DFT results

monoclinic In₂Ba₃P₄ (space group C2/c), temperature: 600, carriers: electrons, doping: 19 by DFT (r2SCAN) -> ratio of the best axis's peak power factor with electrons at 600 K by AMSET to the worst axis's at that doping 1.2, peak figure of merit with electrons at 600 K for an assumed lattice 0.51, electrons' deformation potential 2.0 eV, electronic permittivity, as AMSET was given it 8.5
monoclinic Bi₂AsS₂ (space group C2/m), temperature: 600, carriers: electrons, doping: 19 by DFT (r2SCAN) -> ratio of the best axis's peak power factor with electrons at 600 K by AMSET to the worst axis's at that doping 13.3, peak figure of merit with electrons at 600 K for an assumed lattice 0.42, electrons' deformation potential 3.6 eV, electronic permittivity, as AMSET was given it 15.1
CuNiSbS3 (space group P212121), temperature: 600, carriers: electrons, doping: 19 by DFT (r2SCAN) -> ratio of the best axis's peak power factor with electrons at 600 K by AMSET to the worst axis's at that doping 3.1, peak figure of merit with electrons at 600 K for an assumed lattice 0.66, electrons' deformation potential 1.6 eV, electronic permittivity, as AMSET was given it 19.6
GaCsS₂-mC16, temperature: 600, carriers: electrons, doping: 19 by DFT (r2SCAN) -> ratio of the best axis's peak power factor with electrons at 600 K by AMSET to the worst axis's at that doping 18.6, peak figure of merit with electrons at 600 K for an assumed lattice 0.22, electrons' deformation potential 0.7 eV, electronic permittivity, as AMSET was given it 3.5, static permittivity, as AMSET was given it 7.8, polar phonon's effective energy 17 meV
Na2WO4 (space group Fd-3m), temperature: 600, carriers: electrons, doping: 19 by r²SCAN+U -> ratio of the best axis's peak power factor with electrons at 600 K by AMSET to the worst axis's at that doping 1.0, peak figure of merit with electrons at 600 K for an assumed lattice 0.06, electrons' deformation potential 1.1 eV, electronic permittivity, as AMSET was given it 2.7, static permittivity, as AMSET was given it 5.7
monoclinic Ca₂P₂Se₆ (space group P2₁/c), temperature: 600, carriers: electrons, doping: 19 by DFT (r2SCAN) -> ratio of the best axis's peak power factor with electrons at 600 K by AMSET to the worst axis's at that doping 2.3, peak figure of merit with electrons at 600 K for an assumed lattice 0.22, electrons' deformation potential 0.8 eV, electronic permittivity, as AMSET was given it 6.1, static permittivity, as AMSET was given it 11.3, polar phonon's effective energy 23 meV
tetragonal SnIn₂ZnP₄ (space group I4̄), temperature: 600, carriers: electrons, doping: 19 by DFT (r2SCAN) -> ratio of the best axis's peak power factor with electrons at 600 K by AMSET to the worst axis's at that doping 1.3, peak figure of merit with electrons at 600 K for an assumed lattice 0.46, electrons' deformation potential 6.2 eV, electronic permittivity, as AMSET was given it 10.1
chalcopyrite MgSiAs₂, temperature: 600, carriers: electrons, doping: 19 by DFT (r2SCAN) -> ratio of the best axis's peak power factor with electrons at 600 K by AMSET to the worst axis's at that doping 1.3, peak figure of merit with electrons at 600 K for an assumed lattice 0.48, electrons' deformation potential 2.7 eV, electronic permittivity, as AMSET was given it 8.7